Calculated properties

NbW3Mo2 (P4/mmm), (110) surface, 8.9 Å film; SG4; density of states within about 0.2 eV of the Fermi energy 0.683 states/eV per atom
monoclinic Ag2 Ge1 S3 (#14); DFT-PBEsol (remark: without LO-TO splitting); maximum zone-center phonon frequency (no LO-TO splitting) 418 cm⁻¹
ScSbS3 (C2/m); rev-vdW-DF2; E_f -1.09 eV per atom
Ti2AlC MAX phase (P63/mmc), Zn substituting for Ti, 1 in 16; vdW-DF3-opt2; density of states within about 0.4 eV of the Fermi energy 0.480 states/eV per atom
ZrAuAl2 (P4/mmm), neutral Al-on-Au antisite, 32-atom cell; LDA (VWN); density of states within about 0.4 eV of the Fermi energy 0.376 states/eV per atom
Fe4Co3 (R-3m), (10-11) surface, 10.1 Å film; DFT-PBEsol; surface energy γ 3.06 J/m²
orthorhombic S8 Ta1 V2 W1 (#25), Sb atom occupying a vanadium lattice site (Sb_V) (site 1 of 2), 1-in-4 replacement; rVV10; lattice parameter a 3.333 angstrom; b-axis length 12.19 angstrom; lattice parameter c 5.771 angstrom; mean distance between the dopant and its 6 nearest neighbours 2.622 angstrom; per-atom volume change ΔV/V_0 4.470 %
tetragonal Co1 Ti2 (#139), (001)-oriented surface, slab thickness = 9.5 Å; DFT (r2SCAN); density of states within about 0.2 eV of the Fermi energy 1.248 states/eV per atom; spin polarization around the Fermi energy 62.43 %; maximum local spin moment 1.074 μB